Computed values

α-cristobalite SiO2(101) surface with 4.9 single silanol groups per nm², band of the symmetric C-H stretch of CH2 bonded to C and O (one mode per cell) at the reacting site after the step O-H* + SiMe3(OEt) → O-SiMe2(OEt)* + CH4, A_cell = 1.6 nm²
functional: r2SCAN+rVV10
remark: such values missed their lab check in r2SCAN+rVV10; the product may have lower forms
wave number (harmonic): 2995 cm^-1
Morse-corrected vibrational frequency: 2861 cm^-1
harmonic wavenumber after deuteration (H → D): 2174 cm^-1

rs-Al0.67Sc0.33N doped with 4.17 cation% Hf and 4.17 anion% C, fully relaxed Al30Sc16Hf2C2N46 supercell, one special quasi-random structure
functional: r2SCAN meta-GGA
remark: not checked against measurements
a: 4.254 Å